First-principles data

formula, system, theory, remark, initial-state O 1s binding energy relative to the average for oxygen in the defect-free film [eV], initial-state ΔBE(O 1s) vs. the same atom without the defect [eV]
amorphous InGaZnO4 generated with a cooling rate of 3 K/ps, "O atom (bonded to 2 In and 1 Ga; 2.44 Å from the defect) at an O vacancy (charge +2; the missing O was bonded to 1 In, 1 Ga and 2 Zn; nearest metals Ga at 1.9 Å, In at 2.1 Å, Zn at 2.5 Å, Zn at 2.5 Å and In at 3.7 Å)", r2SCAN meta-GGA, "not checked against measurements; a learned potential made the glass; without the cell's charged background, about 0.2 eV higher per unit of positive charge; with the core hole its sign may differ", 0.47, 0.17